Within vdW-DF2, a Pt atom occupying an Ir lattice site (Pt_Ir) (site 2 of 2) in orthorhombic MoIr₂ in Pnma, no. 62 (1 in 16) (remark: doubtful: it includes the strain energy of another functional's geometry) is found to have a substitution energy of 0.3 eV. A Si atom occupying an Al lattice site (Si_Al) (next to 1 Ag, 6 Al and 5 Cu) in monoclinic Ag₃Cu₂Al₅ in Cm, no. 8 (1 in 15) was studied in PBEsol, where its substitution energy equals 0.6 eV. Within r2SCAN, a Pb atom occupying a Ge lattice site (Pb_Ge) (site 2 of 2) in tetragonal BeZnGe₂N₄ in I4̄, no. 82 (1 in 10) is found to have a substitution energy of 3.2 eV. Within PBEsol, a S atom occupying a N lattice site (S_N) (next to 4 Hf) in orthorhombic LaCuHf₂N₄ in Cmcm, no. 63 (1 in 16) (remark: doubtful: two programs disagree under PBEsol) is found to have a substitution energy of 0.2 eV. La substituting for Ba (site 3 of 4) in Ba7In3O2 in P2/m (1 in 14) was studied in r2SCAN+D3(BJ)-ATM, where its substitution energy equals -0.3 eV. Within r2SCAN, a Zn atom occupying an As lattice site (Zn_As) in orthorhombic Pt₅NiAs in Pmmm, no. 47 (1 in 4) (remark: doubtful: the run may have ended in a false, metastable or unconverged electronic or spin state) is found to have a substitution energy of -0.1 eV. Within mBEEF, a Hf atom occupying an In lattice site (Hf_In) (site 2 of 2) in rhombohedral In₂Al₂BAs₅ in R3m, no. 160 (1 in 8) (remark: doubtful: it includes the strain energy of another functional's geometry) is found to have a substitution energy of 0.1 eV. Within PBEsol, a Cd atom occupying a Sc lattice site (Cd_Sc) (site 2 of 5) in tetragonal Mg₃Sc₁₂Zr in P4/mmm, no. 123 (1 in 24) is found to have a substitution energy of -0.1 eV. Within r2SCAN+D3(BJ), Te substituting for Se (site 1 of 3) in monoclinic As2Se3 in P21/c (1 in 24) is found to have a substitution energy of 0.4 eV. Within PBEsol, Nb substituting for Ta (11-fold site) in TaRuB in Pmma (1 in 12) (remark: doubtful: the cells may differ in a second way, such as a distortion that only some of them made, so their differences needn't come from the stated change) is found to have a substitution energy of 0.1 eV. Within r2SCAN, a Si atom occupying a Mo lattice site (Si_Mo) in monoclinic zinc molybdate in P2/c, no. 13 (1 in 4) (remark: doubtful: two programs disagree under PBEsol) is found to have a substitution energy of 2.5 eV. A Ga atom occupying a Cd lattice site (Ga_Cd) in chalcopyrite cadmium tin arsenide in I4̄2d, no. 122 (1 in 8) was studied in MACE-MPA-0 (machine-learned potential), where its substitution energy equals 0.0 eV. A Ti atom occupying a Ca lattice site (Ti_Ca) in orthorhombic Ca₂MgCu₄Si₃ in C222, no. 21 (1 in 6) was studied in r2SCAN, where its substitution energy equals 1.1 eV. Within PET-MAD-S 1.6 (machine-learned potential), a vanadium atom occupying a Ti lattice site (site 1 of 2) in rhombohedral Ti₂AlC in R3m, no. 160 (1 in 14) is found to have a substitution energy of 0.4 eV. Within mBEEF, a Be atom occupying a Mg lattice site (Be_Mg) in tetragonal MgAs₂ in I4₁22, no. 98 (1 in 16) (remark: doubtful: it includes the strain energy of another functional's geometry) is found to have a substitution energy of 1.4 eV. Cl substituting for Se (next to 1 Cd, 2 In and 1 Li) in LiCdInSe3 in Cm (1 in 18) was studied in r2SCAN+D3(BJ) (remark: doubtful), where its substitution energy equals 0.5 eV.